Computed values

O vacancy in a stack of orthorhombic Hf0.5Zr0.5O2 between TiN(111) electrodes, 3.6 Å from the electrode's outer plane at interface 2, in the orthorhombic Hf0.5Zr0.5O2, at a site bonded to 2 Hf + 1 Zr, 6.3×10¹³ per cm² / LAK (remark: one site in one model) / number of Bader electrons that the electrode gains from the defect 0.02
C on O's site in a stack of monoclinic ZrO2(010) between TiN(001) electrodes with 5.5 more O per nm², 0.8 Å from the electrode's outer plane at interface 1, at a site bonded to 1 Ti + 2 Zr, 9.2×10¹³ per cm² / LAK (remark: one site in one model; the defect moves or rebonds away from this site; includes another atom's leaving its site) / number of Bader electrons that the electrode gains from the defect 0.78 / Bader charge of the C atom -0.38 e